Formula, Space group, System, Theory, Calculated energy gap [eV], experimental value
Cu₂MoSe₄, "I4̄2m, #121", -, LDA, 0.74, -
Ta₃CoNi₂Si₃, "P3m1, #156", -, SG4, 0.00, -
MoIr3, P63/mmc, +3% uniaxial strain along [1-100], r²SCAN, 0.00, -
KAgHgS₂, "P1, #1", -, GGA-PBEsol, 0.60, -
Mg₂SnGeO₆, "C2/m, #12", -, TASK, 4.29, -
ScZr₂Ag₃Al₃, "Amm2, #38", -, HSE, 0.00, -
AlGa₃AsSb₃, "P3m1, #156", -2% (0001) biaxial strain, r²SCAN, 0.00, -
stannite copper cadmium germanium selenide, -, -, HSE, 0.95, "band gap = 1.2 eV (α, stannite type)"
chalcopyrite zinc tin antimonide, -, under uniaxial strain of +3% in the [100] direction, HISS, 0.75, "unstrained ZnSnSb2 (chalcopyrite, I-42d): band gap = 0.4 eV (298 K)"
C₆H₂₂Br₄N₂Sn, "P1̄, #2", P = 2 GPa, RS-DDH, 6.52, -
Be2Si2P3Sb, C2, -, GGA-PBEsol, 0.62, -
C4H10Cl2N10Zn, C2/c, at 12 GPa, HISS, 6.26, -